Calculated properties

Boltzmann equation in the hybrid HSE06 gives A-type La<sub>2</sub>O<sub>3</sub> (temperature: 300) an orientationally averaged κ<sub>ph</sub> at T = 300 K from the BTE with HSE06 force constants of 3.26 W m-1 K-1, a κ<sub>L</sub> along the lowest-κ<sub>L</sub> direction (HSE06, 300 K) of 3.09 W m-1 K-1, a ratio of largest to smallest principal lattice thermal conductivity at 300 K from the phonon Boltzmann equation at the HSE06 level of 1.08, a HSE06 mean relative line width of the phonon modes at 300 K from the Peierls-Boltzmann equation of 4.72 % and an off-diagonal share of the lattice thermal conductivity at 300 K in an HSE06 BTE calculation of 9.28 %.
r2SCAN gives AgHgF6 (P-1) a bulk elastic modulus of 17 GPa.
r2SCAN predicts that U<sub>2</sub>Co<sub>3</sub>Si (uranium cobalt silicide) (P6<sub>3</sub>/mmc) has a mean atomic volume of 14.1 A^3/atom.
r2SCAN gives B<sub>3</sub>LiS<sub>6</sub>Sr (Cc) an ε<sub>∞</sub> (r2SCAN) of 4.19.